{"compound": "K2ScRuO6", "space_group": "Fm-3m", "method": "MACE-MPA-0 (machine-learned potential)", "min. optical phonon freq. at Γ (imag. as negative) [1/cm]": 139.2}
{"compound": "Hf4SnS7Se3", "space_group": "P3m1", "system": "+2.4% axial strain in the [11-20] direction", "method": "r2SCAN+D3(BJ)", "energy relative to the unstrained structure [meV atom⁻¹]": 5.244, "stress along the uniaxial loading direction (positive for tension) [GPa]": 3.028}
{"compound": "La6MoO12", "space_group": "R-3", "method": "PBEsol", "remark": "without LO-TO splitting", "highest phonon wavenumber at q = 0 (without LO–TO splitting) [1/cm]": 710}
{"compound": "KNaCeCl6", "space_group": "Cm", "method": "HSE06", "calculated band gap Eg [eV]": 3.39}
{"compound": "Ta5Au", "space_group": "C2/m", "method": "r2SCAN-L", "density of states N(E) averaged over approximately EF ± 0.2 eV [states/eV per atom]": 0.797}
{"compound": "thallium gallium fluoride TlGaF6", "space_group": "R-3", "system": "-1.5% (0001) biaxial strain", "method": "HSE06", "volume per atom [A^3/atom]": 14.0}
{"compound": "Cs3SO4F", "space_group": "P-43m", "method": "r²SCAN", "Poisson's ratio (Voigt–Reuss–Hill average)": 0.309, "aggregate compressional wave velocity VP [km s⁻¹]": 3.252, "transverse wave speed cT in a polycrystalline solid [km s⁻¹]": 1.710, "Debye characteristic temperature from elastic data [K]": 199.7}
{"compound": "zinc-blende aluminum nitride", "system": "6 GPa", "method": "SCAN+rVV10", "CBM effective mass [m_0]": 0.37}